Calculated properties

crystal; system; method; remark; net s spin on the atom (in its PAW sphere) [electrons]; net p spin on the atom (in its PAW sphere) [electrons]; net d spin on the atom (in its PAW sphere) [electrons]
amorphous InGaZnO4 of low density (5.24 g/cm³); "In atom (neighbours O at 2.07, 2.08, 2.16 and 2.18 Å; nearest metal In at 3.15 Å; 1.9 Å from the defect) at an O vacancy (charge +1; the missing O was bonded to 2 In and 1 Ga; nearest metals In at 1.9 Å, In at 2.0 Å, Ga at 2.1 Å, Ga at 2.9 Å and In at 3.5 Å)"; LAK on r2SCAN geometries; "a learned potential made the glass; this form is never the stable one in HSE06"; 0.034; 0.050; 0.015